Computed values

the reaction Ti(N(CH3)2)4* → Ti(N(CH3)2)3* + N(CH3)2* on Al-terminated γ-TiAl(110) / RPBE//rev-vdW-DF2 / E$_a$,app (from the gas-phase reactant) 0.72 eV
the reaction SiF3N(CH3)2* → N(CH3)2* + SiF3* on Si-terminated tetragonal WSi2(112) / RPBE//rev-vdW-DF2 / E$_a$,app (from the gas-phase reactant) 0.97 eV
AlCl₂I(ads) → AlClI(ads) + Cl(ads) on RhAl(110) with mixed Al/Rh termination / optB88-vdW//rev-vdW-DF2 (remark: the same calculation in rev-vdW-DF2 missed its lab check; the saddle has no imaginary mode on a rigid slab; the top lies below the separated reactants or products) / E$_a$,app (from the gas-phase reactant) -2.33 eV
dissociation of C$_2$H$_2$* into CHC* and H* on the Al-terminated θ-CuAl$_2$(001) surface precovered with 13.7 O atoms/nm², 1.46 nm² cell / optB88-vdW//rev-vdW-DF2 (remark: the same calculation in rev-vdW-DF2 missed its lab check on clean surfaces' barriers; the layer has a lower arrangement that the search missed; the surface itself rearranges; counts from the reactant's rearranged layer; may include a further rebuilding of the surface) / E$_a$,app (from the gas-phase reactant) 0.64 eV / coverage-induced shift of the transition-state energy from its clean-surface value, both relative to the gas phase 1.34 eV
reaction Ru(acac)2(CO)2* → Ru(CH3C(O)CHC(CH2)O)(acac)(CO)2* + H* on Ru(0001) precovered with 1.9 acac per nm², 1.59 nm² cell, acac: acetylacetonate / r2SCAN+rVV10//rev-vdW-DF2 (remark: the same calculation in rev-vdW-DF2 missed its lab check on clean surfaces' barriers; any barrier to entering the layer is left out) / E$_a$,app (from the gas-phase reactant) -3.03 eV
the reaction Ti(N(CH3)2)4* → Ti(N(CH3)2)3* + N(CH3)2* on Si-terminated TiSi(210) (axes b < c < a) / RPBE//rev-vdW-DF2 (remark: the barrier may be too low, as DFT didn't follow the whole path; the top lies below the separated reactants or products) / E$_a$,app (from the gas-phase reactant) 0.55 eV
the reaction Rh(CH2CHCH2)3* → Rh(CH2CHCH2)2* + CH2CHCH2* on Rh(111) precovered with 12.7 H per nm², 1.57 nm² cell / RPBE//rev-vdW-DF2 (remark: any barrier to entering the layer is left out; DFT didn't follow the whole path) / E$_a$,app (from the gas-phase reactant) 0.82 eV
bond-breaking step MoF$_6$* → MoF$_5$* + fluorine adatom on molybdenum (110) with a preadsorbed NH density of 5.3 nm⁻², 1.12 nm² cell / rev-vdW-DF2 (remark: this method missed its lab check on clean surfaces' barriers; the layer rearranges into a higher form than its reference, and a lower one may exist; any barrier to entering the layer is left out; DFT didn't follow the whole path; the saddle is mainly another motion than the bond's breaking) / E$_a$,app (from the gas-phase reactant) -2.53 eV
the reaction AlFI2* → AlI2* + F* on Al/Ni-terminated NiAl(110) / r2SCAN+rVV10//rev-vdW-DF2 (remark: the same calculation in rev-vdW-DF2 missed its lab check) / E$_a$,app (from the gas-phase reactant) -1.45 eV
formation of SiI$_2$N(C(CH$_3$)(NCH(CH$_3$)$_2$))(CH(CH$_3$)$_2$) and atomic iodine from SiI$_3$N(C(CH$_3$)(NCH(CH$_3$)$_2$))(CH(CH$_3$)$_2$) on Ni-terminated δ-Ni$_2$Si(100) (all species adsorbed, axes b < a < c) / r2SCAN+rVV10//rev-vdW-DF2 (remark: the same calculation in rev-vdW-DF2 missed its lab check; further bonds break past the saddle) / E$_a$,app (from the gas-phase reactant) -2.06 eV
the reaction Ir(EtCp)(cod)* → Ir(cyclo[CCH2CH2CHCHCH2CH2CH])(EtCp)* + H* on Ir(111) precovered with 0.6 (EtCp) per nm², 1.61 nm² cell, cod: 1,5-cyclooctadiene / r2SCAN+rVV10//rev-vdW-DF2 (remark: the same calculation in rev-vdW-DF2 missed its lab check on clean surfaces' barriers; any barrier to entering the layer is left out) / E$_a$,app (from the gas-phase reactant) -1.09 eV
Al(CH$_2$CHCH$_2$)(C$_2$H$_5$)$_2$* → Al(C$_2$H$_5$)$_2$* + CH$_2$CHCH$_2$* on Al/Co-terminated CoAl(110) / rev-vdW-DF2 (remark: this method missed its lab check; the saddle has no imaginary mode on a rigid slab) / E$_a$,app (from the gas-phase reactant) -2.69 eV
SiCl$_3$OC(CH$_3$)(CHC(CH$_3$)(O))* → acac* + SiCl$_3$* on the Si-terminated NiSi$_2$(111) surface, acac: acetylacetonate / optB88-vdW//rev-vdW-DF2 (remark: the same calculation in rev-vdW-DF2 missed its lab check; only an estimate, as no saddle converged) / E$_a$,app (from the gas-phase reactant) -0.62 eV
cleavage of hydrogen from surface-bound CH$_3$CH$_2$CH$_3$, with CH$_3$CH$_2$CH$_2$ and H both staying adsorbed, on C54-TiSi$_2$(111) terminated by silicon / RPBE//rev-vdW-DF2 / E$_a$,app (from the gas-phase reactant) 1.85 eV
the reaction Al(CH3)Br2* → AlBr2* + CH3* on W(110) / RPBE//rev-vdW-DF2 (remark: only an estimate, as no saddle converged; a reactant or product has no intact minimum) / E$_a$,app (from the gas-phase reactant) 0.22 eV
dissociation of adsorbed Si$_2$H$_6$ into adsorbed SiH$_3$SiH$_2$ and H on O-covered, Si-terminated tetragonal MoSi$_2$(112) (7.3 O nm⁻²), 1.24 nm² cell / rev-vdW-DF2 (remark: this method missed its lab check on clean surfaces' barriers; the layer has a lower arrangement that the search missed; the surface itself rearranges; counts from the reactant's rearranged layer; may include a further rebuilding of the surface; a lower path may have been missed; any barrier to entering the layer is left out) / E$_a$,app (from the gas-phase reactant) -0.10 eV
RuO$_4$* → RuO$_3$* + O* on Ru-precovered, Al-terminated RuAl(100) (22.3 Ru/nm²), 1.07 nm² cell / optB88-vdW//rev-vdW-DF2 (remark: the same calculation in rev-vdW-DF2 missed its lab check on clean surfaces' barriers; the surface itself rearranges; the layer rearranges into a lower form than its reference; the layer is metastable) / E$_a$,app (from the gas-phase reactant) -7.40 eV / coverage-induced shift of the transition-state energy from its clean-surface value, both relative to the gas phase 0.18 eV
dissociation of adsorbed SiCl$_3$CH$_3$ into adsorbed SiCl$_2$CH$_3$ and Cl on Ni(111) / RPBE//rev-vdW-DF2 / E$_a$,app (from the gas-phase reactant) 1.29 eV
reaction Ir(C2H4)2(Cp)* → Ir(cyclo[CCHCHCHCH])(C2H4)2* + H* on Si-terminated IrSi(011) (axes b < a < c) / r2SCAN+rVV10//rev-vdW-DF2 (remark: the same calculation in rev-vdW-DF2 missed its lab check) / E$_a$,app (from the gas-phase reactant) -0.83 eV
reaction Ni(acac)2* → Ni(acac)* + acac* on Ni/Si-terminated NiSi(111), acac: acetylacetonate / rev-vdW-DF2 (remark: this method missed its lab check; DFT didn't follow the whole path) / E$_a$,app (from the gas-phase reactant) -2.42 eV
reaction Ru(chd)(CO)3* → Ru(chd)(CO)2* + CO* on Ru/Si-terminated CsCl-type RuSi(110) precovered with 12.9 Si per nm², 1.7 nm² cell, chd: 1,3-cyclohexadiene / RPBE//rev-vdW-DF2 / E$_a$,app (from the gas-phase reactant) 2.04 eV
elementary step SiCl$_4$* + * → SiCl$_3$* + Cl* on CoSi$_2$(111) with Si termination / RPBE//rev-vdW-DF2 / E$_a$,app (from the gas-phase reactant) 1.62 eV